First-principles data

aqueous-phase reaction between H₂O and Si(OH)₂(SiH₃)₂ forming Si(OH)₃(SiH₃) and SiH₄, undissociated solutes at 1 mol L⁻¹ in pure water, no explicit solvent molecules by ωB97M-V/C-PCM//B3LYP-D4 (remark: checked against only a few measurements) -> free energy of reaction ΔGr (T = 25 °C) -131.7 kJ/mol
the aqueous reaction H2O2 + Si2H6 → H2O + SiH2(OH)(SiH3), undissociated molecules at 1 mol/L in pure water, no explicit solvent by ωB97M-V/C-PCM//B3LYP-D4 (remark: checked against only a few measurements) -> free energy of reaction ΔGr (T = 25 °C) -403.6 kJ/mol
reaction between H₃PO₄ and InCl₂(AsH₂)(H₂O) in aqueous solution giving P(O)(OH)₂(OInCl₂(H₂O)) and AsH₃, undissociated solutes at 1 mol L⁻¹ in pure water, no explicit solvent molecules by DLPNO-CCSD(T)/CBS//B3LYP-D4 plus ωB97M-V/SMD solvation (remark: checked against only a few measurements) -> free energy of reaction ΔGr (T = 25 °C) 8.5 kJ/mol
the aqueous reaction HCl + Y(OH)2(OYF2(H2O))(H2O) → YF2Cl(H2O) + Y(OH)3(H2O), undissociated molecules at 1 mol/L in pure water, no explicit solvent by PBE0-D3(BJ)/SMD//B3LYP-D4 (remark: checked against only a few measurements) -> free energy of reaction ΔGr (T = 25 °C) -33.0 kJ/mol